Computed values

* hydroxylated (1̄11) surface of monoclinic HfO₂ with 2.3 terminal and 2.3 bridging OH groups per nm², C atom (bonded to H and 2 C; one of 3 alike) of intact adsorbed MgCp2, adsorbate coverage of 0.76 per nm²: HSE06 ΔSCF on r2SCAN+rVV10 geometries (remark: its lab check passed, but had no case like this; partly dissociated, with a bond stretched by over 18%) core-level C 1s binding energy (from the vacuum level of the adsorbate-free surface, calibrated to one measured line) 288.31 eV
* clean NiSi(010) (Pnma setting, b the shortest axis), C atom (in C5H5; bonded to H and 2 C, and to Si of the surface) of reacted MgCp2 (split into C5H5Mg (on Ni) and C5H5 (on Ni and Si)), adsorbate coverage of 0.89 per nm²: RPBE ΔSCF on r2SCAN+rVV10 geometries (remark: its lab check passed, but had no case like this; the thin slab distorts; the surface is metastable, as it has a lower form; other products may be lower) core-level C 1s binding energy (from the Fermi level, calibrated to one measured line) 284.35 eV
* adsorbate-free Ru (0001) facet, C atom (in C12H13Ru; bonded to 2 C and Ru, and to Ru of the surface) of reacted (benzene)(1,3-cyclohexadiene)ruthenium (split into C12H13Ru (on Ru) and H (on Ru)), adsorbate coverage of 0.99 per nm²: PBEsol ΔSCF on r2SCAN+rVV10 geometries (remark: its lab check passed, but had no case like this; other products may be lower) core-level C 1s binding energy (from the Fermi level, calibrated to one measured line) 284.26 eV
* gaseous tricarbonyl(methylcyclopentadienyl)manganese (Mn(MeCp)(CO)3), C atom (bonded to H, 2 C and Mn; C-C 1.41 to 1.43 Å, C-Mn 2.14 Å; one of 2 alike), free molecule: r2SCAN ΔSCF on r2SCAN+rVV10 geometries (remark: its lab check passed, but lacked some of these elements) core-level C 1s binding energy (from the vacuum level, calibrated to one measured line) 290.98 eV, core-level C 1s binding-energy shift (relative to C bonded to 4 H in gaseous CH4) 0.13 eV, initial-state part of the C 1s shift (relative to C bonded to 4 H in gaseous CH4) 1.76 eV, final-state (screening) part of the C 1s shift (relative to C bonded to 4 H in gaseous CH4) -1.63 eV
* amorphous Al₂O₃ surface with OH at an areal density of 7.2 nm⁻², C atom (bonded to H and 2 C) of intact adsorbed acetylacetone (enol), adsorbate coverage of 0.90 per nm²: HSE06 ΔSCF on r2SCAN+rVV10 geometries (remark: one small patch, and a learned potential made the glass; the surface is metastable, as it has a lower form) core-level C 1s binding energy (from the vacuum level of the adsorbate-free surface, calibrated to one measured line) 290.49 eV
* hydroxylated bixbyite Y2O3(111), with 3.1 bridging OH per nm², C atom (in C3H9Si; bonded to 3 H and Si; one of 3 alike) of the adsorbed product of the step O-H* + SiMe3(NMe2) → O-SiMe3* + HNMe2, coverage 0.52 per nm²: PBEsol ΔSCF on r2SCAN+rVV10 geometries (remark: its lab check passed, but had no case like this; the product may have lower forms) core-level C 1s binding energy (from the vacuum level of the adsorbate-free surface, calibrated to one measured line) 288.81 eV
* silanol-terminated SiO₂ (α-cristobalite, (101) face) with 4.9 single ≡Si–OH sites per nm², C atom (in C3H11HfO3Si; bonded to 3 H and Si; one of 3 alike) of the adsorbed product of the step Hf-O-H* + SiMe3(NMe2) → Hf-O-SiMe3* + HNMe2 (earlier: HfCl4 binds at O-H and loses Cl as HCl, then H2O replaces the grafted group's Cl with OH, releasing HCl (three times)), adsorbate coverage of 0.61 per nm²: HSE06 ΔSCF on r2SCAN+rVV10 geometries (remark: its lab check passed, but had no case like this; the product may have lower forms) core-level C 1s binding energy (from the vacuum level of the adsorbate-free surface, calibrated to one measured line) 289.70 eV
* Si-terminated bare CoSi₂(111) surface (outermost trilayer Si-Co-Si), C atom (bonded to 3 C and N) of intact adsorbed tBuNH2, adsorbate coverage of 0.91 per nm²: PBEsol ΔSCF on r2SCAN+rVV10 geometries (remark: its lab check passed, but had no case like this) core-level C 1s binding energy (from the Fermi level, calibrated to one measured line) 286.66 eV
* bare Ir(111), C atom (bonded to 3 H and N; one of 8 alike) of intact adsorbed Hf(NMe2)4, coverage 0.98 per nm²: RPBE ΔSCF on r2SCAN+rVV10 geometries (remark: its lab check passed, but had no case like this) core-level C 1s binding energy (from the Fermi level, calibrated to one measured line) 284.64 eV
* Si(100)-(2×1), with one H on each dimer atom, C atom (in C6H18N3Zr; bonded to 3 H and N; one of 6 alike) of the adsorbed product of the step Si-H* + Zr(NMe2)4 → Si-Zr(NMe2)3* + HNMe2, coverage 0.85 per nm²: PBEsol ΔSCF on r2SCAN+rVV10 geometries (remark: its lab check passed, but had no case like this; the product may have lower forms) core-level C 1s binding energy (from the vacuum level of the adsorbate-free surface, calibrated to one measured line) 290.93 eV
* pristine AlN (101̄0) facet, C atom (in CH3Ga; bonded to 3 H and Ga) of reacted GaMe3 (split into CH3Ga (on Al and N) and 2 × CH3 (on Al)), adsorbate coverage of 1.08 per nm²: r2SCAN ΔSCF on r2SCAN+rVV10 geometries (remark: its lab check passed, but had no case like this; other products may be lower) core-level C 1s binding energy (from the vacuum level of the adsorbate-free surface, calibrated to one measured line) 289.50 eV
* clean (001)-oriented C54 TiSi₂ surface, C atom (bonded to H and 2 C, and to Ti of the surface) of intact adsorbed HfCp(NMe2)3, adsorbate coverage of 0.64 per nm²: PBEsol ΔSCF on r2SCAN+rVV10 geometries (remark: its lab check passed, but had no case like this; the thin slab distorts; the surface is metastable, as it has a lower form; partly dissociated, with a bond stretched by over 18%) core-level C 1s binding energy (from the Fermi level, calibrated to one measured line) 284.29 eV
* gaseous tetramethoxotitanium (Ti(OMe)4), C atom (bonded to 3 H and O; one of 4 alike), free molecule: PBEsol ΔSCF on r2SCAN+rVV10 geometries core-level C 1s binding energy (from the vacuum level, calibrated to one measured line) 291.89 eV, core-level C 1s binding-energy shift (relative to C bonded to 4 H in gaseous CH4) 1.05 eV
* adsorbate-free Mo (110) facet, C atom (bonded to H, 2 C and Ru; one of 5 alike) of intact adsorbed RuCpEt(CO)2, adsorbate coverage of 0.89 per nm²: RPBE ΔSCF on r2SCAN+rVV10 geometries (remark: its lab check passed, but had no case like this) core-level C 1s binding energy (from the Fermi level, calibrated to one measured line) 284.76 eV
* pristine TiN (100) facet, C atom (bonded to H and 2 C, and to Ti of the surface) of intact adsorbed CoCp(CO)2, adsorbate coverage of 0.86 per nm²: PBEsol ΔSCF on r2SCAN+rVV10 geometries (remark: its lab check passed, but had no case like this; partly dissociated, with a bond stretched by over 18%) core-level C 1s binding energy (from the Fermi level, calibrated to one measured line) 283.92 eV
* gaseous bis(tert-butylimido)bis(dimethylamido)molybdenum (Mo(NtBu)2(NMe2)2), C atom (bonded to 3 H and C; one of 6 alike), isolated molecule: r2SCAN ΔSCF on r2SCAN+rVV10 geometries (remark: its lab check passed, but lacked some of these elements) core-level C 1s binding energy (from the vacuum level, calibrated to one measured line) 289.88 eV, core-level C 1s binding-energy shift (relative to C bonded to 4 H in gaseous CH4) -0.96 eV, initial-state part of the C 1s shift (relative to C bonded to 4 H in gaseous CH4) 0.16 eV, final-state (screening) part of the C 1s shift (relative to C bonded to 4 H in gaseous CH4) -1.12 eV
* adsorbate-free Rh (111) facet, C atom (in CH3; bonded to 3 H, and to 2 Rh of the surface; one of 2 alike) of reacted SiMe3(NHSiMe3) (split into C4H13NSi2 (on Rh) and 2 × CH3 (on Rh)), adsorbate coverage of 1.01 per nm²: r2SCAN ΔSCF on r2SCAN+rVV10 geometries (remark: its lab check passed, but had no case like this; other products may be lower) core-level C 1s binding energy (from the Fermi level, calibrated to one measured line) 283.98 eV
* gaseous acetylacetone (enol) (Hacac), C atom (bonded to O and 2 C; C-O 1.31 Å, C-C 1.38 to 1.49 Å), free molecule: PBEsol ΔSCF on r2SCAN+rVV10 geometries core-level C 1s binding energy (from the vacuum level, calibrated to one measured line) 292.86 eV, core-level C 1s binding-energy shift (relative to C bonded to 4 H in gaseous CH4) 2.02 eV
* OH-terminated 4H-SiC(0001) (one OH per surface Si atom), C atom (in C5H9N2, which has no bond to the surface; bonded to 3 H and N; one of 2 alike) of reacted 1,3-dimethylimidazol-2-ylidene (turned into C5H9N2 (with H from the slab, with no bond to the surface)), adsorbate coverage of 1.02 per nm²: r2SCAN ΔSCF on r2SCAN+rVV10 geometries (remark: an idealized termination; other products may be lower) core-level C 1s binding energy (from the vacuum level of the adsorbate-free surface, calibrated to one measured line) 292.31 eV, core-level C 1s binding-energy shift (relative to the substrate's own line) 4.66 eV, initial-state part of the C 1s shift (relative to the substrate's own line) 2.52 eV, final-state (screening) part of the C 1s shift (relative to the substrate's own line) 2.14 eV
* H-terminated Si₀.₅Ge₀.₅(100)-(2×1) (one H per dimer atom), C atom (in CH3; bonded to 3 H, and to Si of the surface) of reacted CH2 (turned into CH3 (with H from the slab, on Si)), adsorbate coverage of 0.82 per nm²: r2SCAN ΔSCF on r2SCAN+rVV10 geometries (remark: one random arrangement of the alloy; other products may be lower) core-level C 1s binding energy (from the vacuum level of the adsorbate-free surface, calibrated to one measured line) 288.76 eV
* pristine monoclinic ZrO₂(1̄11), C atom (bonded to 3 H and C; one of 2 alike) of intact adsorbed Ru(EtCp)2, adsorbate coverage of 0.75 per nm²: HSE06 ΔSCF on r2SCAN+rVV10 geometries (remark: its lab check passed, but had no case like this) core-level C 1s binding energy (from the vacuum level of the adsorbate-free surface, calibrated to one measured line) 290.05 eV
* gaseous tris(dimethylamido)antimony (Sb(NMe2)3), C atom (bonded to 3 H and N; one of 6 alike), free molecule: PBEsol ΔSCF on r2SCAN+rVV10 geometries (remark: its lab check passed, but lacked some of these elements) core-level C 1s binding energy (from the vacuum level, calibrated to one measured line) 290.88 eV, core-level C 1s binding-energy shift (relative to C bonded to 4 H in gaseous CH4) 0.04 eV
* gaseous tetrakis(ethylmethylamido)hafnium (Hf(NEtMe)4), C atom (bonded to 2 H, N and C; one of 4 alike), isolated molecule: r2SCAN ΔSCF on r2SCAN+rVV10 geometries (remark: its lab check passed, but lacked some of these elements) core-level C 1s binding energy (from the vacuum level, calibrated to one measured line) 290.82 eV, core-level C 1s binding-energy shift (relative to C bonded to 4 H in gaseous CH4) -0.02 eV, initial-state part of the C 1s shift (relative to C bonded to 4 H in gaseous CH4) 1.08 eV, final-state (screening) part of the C 1s shift (relative to C bonded to 4 H in gaseous CH4) -1.10 eV
* gaseous trimethyl(methylcyclopentadienyl)platinum (Pt(MeCp)Me3), C atom (bonded to H, 2 C and Pt; C-C 1.43 Å, C-Pt 2.33 Å; one of 2 alike), free molecule: PBEsol ΔSCF on r2SCAN+rVV10 geometries (remark: its lab check passed, but lacked some of these elements) core-level C 1s binding energy (from the vacuum level, calibrated to one measured line) 290.10 eV, core-level C 1s binding-energy shift (relative to C bonded to 4 H in gaseous CH4) -0.74 eV